DFT results

L12-ordered Cu3Ag, N interstitial (N_i) by r2SCAN meta-GGA → binding energy of one added N atom -1.10 eV, volume that one added N atom takes up 7.6 Å³, change of the cell's net moment with one N atom added 0.00 μB
MgHf3N4 in Pm-3m, no. 221, native N interstitial (N_i) by r2SCAN meta-GGA → binding energy of one added N atom -2.96 eV, volume that one added N atom takes up 8.3 Å³, change of the cell's net moment with one N atom added 0.00 μB
Ca2Hf7O16 in R-3, no. 148, N interstitial (N_i) by r2SCAN meta-GGA → binding energy of one added N atom -3.81 eV, volume that one added N atom takes up 8.6 Å³, change of the cell's net moment with one N atom added 1 μB
TiTaSi in Fddd, no. 70, N interstitial (N_i) by r2SCAN meta-GGA → binding energy of one added N atom 0.83 eV, volume that one added N atom takes up 7.9 Å³, change of the cell's net moment with one N atom added 0.00 μB
monoclinic CoGe in C2/m, interstitial N by r2SCAN meta-GGA → binding energy of one added N atom -1.02 eV, volume that one added N atom takes up 10.3 Å³, change of the cell's net moment with one N atom added 2.16 μB
Ti3NbC in C2/m, no. 12, N interstitial (N_i) by r2SCAN meta-GGA → binding energy of one added N atom 4.10 eV, volume that one added N atom takes up 2.5 Å³, change of the cell's net moment with one N atom added 0.00 μB
Ta3GaC in Cmcm, no. 63, N interstitial (N_i) by revTPSS → binding energy of one added N atom 0.24 eV, volume that one added N atom takes up 7.7 Å³, change of the cell's net moment with one N atom added 0.00 μB
Cd2ZnSe2S in Cmc21, no. 36, N interstitial (N_i) by r2SCAN+rVV10 → binding energy of one added N atom -3.15 eV, volume that one added N atom takes up 10.4 Å³, change of the cell's net moment with one N atom added 1 μB
Ta3Ga2N in P4132, interstitial N by r2SCAN meta-GGA → binding energy of one added N atom -0.91 eV, volume that one added N atom takes up 10.4 Å³, change of the cell's net moment with one N atom added 0.00 μB
PdGe64 in R-3m, interstitial N by r2SCAN meta-GGA → binding energy of one added N atom -1.72 eV, volume that one added N atom takes up 15.6 Å³, change of the cell's net moment with one N atom added 0.00 μB
Y4CoGa12 in Im-3m, no. 229, N interstitial (N_i) by r2SCAN meta-GGA → binding energy of one added N atom -0.52 eV, volume that one added N atom takes up 10.2 Å³, change of the cell's net moment with one N atom added 0.00 μB
C54 titanium disilicide, N interstitial (N_i) by r2SCAN meta-GGA → binding energy of one added N atom -0.56 eV, volume that one added N atom takes up 8.4 Å³, change of the cell's net moment with one N atom added 0.00 μB